Formula; Space group; Theory; Calculated minimum direct energy gap [eV]; Bandgap calculated with spin–orbit coupling (SOC) [eV]
rhombohedral NpB₆O₁₂; R3̄, rhombohedral; HSE06; 3.65; 3.36